Simulation summary

The (0001) surface of Ba₃Bi₂Te₂S₄ in R-3m, rhombohedral (outermost layer Te, subsurface Bi) was studied in r2SCAN+rVV10, where its work of cleavage equals 18.2 meV Å⁻² and its mean tensile surface stress (τ11 + τ22)/2 equals 0.2 N/m. Within r2SCAN, a Nb–vacancy defect pair (NbHf–VHf) in monoclinic hafnia in P2₁/c, monoclinic (remark: the host may rearrange around Nb_Hf–v_Hf(0); Nb_Hf–v_Hf can rearrange into a lower defect) is found to have a metastable (−1/0) defect level above the top of the valence band of 1.17 eV. Within r2SCAN with HSE06 band edges, antisite In on the Ti sublattice (InTi) in indium titanate in Pnma, orthorhombic is found to have a spectral width of the emission at T = 300 K (e⁻ capture, initial q = 0) of 0.61 eV. Within r2SCAN, the (30-1) surface of Cd₂OS in Cm, monoclinic (outermost layer OS (out of CdO₂S₂), subsurface 2 Cd and, on the other side, outermost layer CdOS (out of CdO₂S₂), subsurface Cd) is found to have a mean surface excess energy per unit area of 0.64 J m⁻², an E − E_VBM of occupied surface states of 0.64 eV and an average tensile surface stress (τ11 + τ22)/2 of 0.4 N/m. Within r2SCAN with HSE06 band edges, S on B's site in CuBSeS in Cc (remark: further charges may be stable) is found to have a (−2/−1) defect level above the top of the valence band of 1.70 eV, a (−2/−1) defect level below the bottom of the conduction band of 0.68 eV, a (−3/−2) defect level above the top of the valence band of 2.17 eV and a (−3/−2) defect level below the bottom of the conduction band of 0.21 eV. N on O's site in Na8Ga2O7 in P21/c (site 4e at 0.4 0.7 0.72) was studied in r2SCAN with HSE06 band edges, where its number of unpaired electrons per defect of charge +2 equals 1, its number of unpaired electrons per defect of charge +1 equals 0.00, its number of unpaired electrons per defect of charge 0 equals 1 and its number of unpaired electrons per defect of charge -1 equals 0.00. Within r2SCAN, the (10-1) surface of Mg₅CdO₆ in C2/m, monoclinic (outermost layer O, subsurface Mg₅CdO₄) is found to have a computed electronic band gap of the surface of 3.07 eV. Within HSE06, the (100) surface of ZrSe₂S in P2₁/m, monoclinic (outermost layer Se, subsurface S, from the bulk band edges) is found to have an IP of 5.73 eV. Within DD-RSH-CAM, antisite Cu on the Mg sublattice (CuMg) in CuMg₂InS₄ in I-42m, tetragonal is found to have a (0/+1) defect level above the top of the valence band of 1.03 eV, a (0/+1) defect level below the bottom of the conduction band of 2.30 eV, a (−1/0) defect level above the top of the valence band of 2.29 eV and a (−1/0) defect level below the bottom of the conduction band of 1.04 eV. LuNiO3 in P21/c was studied in r2SCAN+U, where its formation energy per atom equals -2.48 eV atom⁻¹. A vacancy of Ca next to interstitial F in CaF2 in Fm-3m was studied in HSE06, where its (−1/0) defect level above the top of the valence band equals 1.43 eV, its (−1/0) defect level below the bottom of the conduction band equals 8.02 eV, its (−2/−1) defect level above the top of the valence band equals 2.69 eV and its (−2/−1) defect level below the bottom of the conduction band equals 6.76 eV. Within r2SCAN with HSE06 band edges, a vacant Zn site (VZn) in ZnGaAsS in R3m, rhombohedral (remark: further charges may be stable) is found to have a spectral width of the emission at T = 300 K (e⁻ capture, initial q = -1) of 0.43 eV.